Calculated properties

crystal	system	method	remark	result
amorphous SiO2 with 4.1×10¹⁴ OH/cm²	reaction O-H* + HfI4 → O-HfI3* + HI at a full inhibitor layer of butylphosphonic acid (bound by BuPO3H2 + OH* → PC4H10O3* + H2O; 3.4 per nm²), less one molecule per cell,, in-plane cell area 1.45 nm²	rev-vdW-DF2//r2SCAN+rVV10	not checked against measurements; an unconfirmed saddle; one patch of a glass that a learned potential made; the slab has a lower form	transition-state energy (relative to the separated reactants) -0.40 eV; activation barrier (from the adsorbed state) 1.41 eV; shift of the transition-state energy by the inhibitor (inhibited less uninhibited surface, each at its best site) 0.18 eV
W (110), bare	reaction HfCp(NMe2)3 → C11H22HfN3* + H* (by C-H scission; HfCp(NMe2)3 = (cyclopentadienyl)tris(dimethylamido)hafnium) at a full inhibitor layer of hexafluoroacetylacetone (enol) (bound by Hhfac → C5HO2F6* + ½ H2; 2.0 per nm²), less one molecule per cell,, in-plane cell area 1.48 nm²	optB88-vdW//r2SCAN+rVV10	not checked against measurements; an unconfirmed saddle	transition-state energy (relative to the separated reactants) -1.23 eV; activation barrier (from the adsorbed state) 1.16 eV; shift of the transition-state energy by the inhibitor (inhibited less uninhibited surface, each at its best site) 1.29 eV
non-crystalline HfO2	reaction Hf-O + H2 → Hf-H + H-O of one molecule with one Hf-O bond, a single typical 2.2 Å bond between the attacked Hf (bound to 8 O) and the leaving O (bound to 3 Hf, angles to the bond 103° and 144°)	r2SCAN+rVV10	barely checked against measurements; a learned potential made the glass; other bonds change too; probably about 0.2 eV too low, to judge by coupled cluster on molecules; the search is unsure in glasses with a metal; the attacked bond doesn't fully break; a higher saddle may lie on the way	transition-state energy (relative to the free gas and the empty glass) 2.63 eV
Ru (0001), bare	reaction Ru(tmm)(CO)3 → Ru(tmm)(CO)2* + CO* (Ru(tmm)(CO)3 = tricarbonyl(trimethylenemethane)ruthenium) at a full inhibitor layer of aniline (bound by aniline → C6H6N* + ½ H2; 1.9 per nm²), in-plane cell area 1.57 nm²	rev-vdW-DF2//r2SCAN+rVV10	not checked against measurements	transition-state energy (relative to the separated reactants) -3.21 eV; activation barrier (from the adsorbed state) 0.12 eV; shift of the transition-state energy by the inhibitor (inhibited less uninhibited surface, each at its best site) 0.12 eV; reaction energy (from the separated reactants to the adsorbed products) -3.57 eV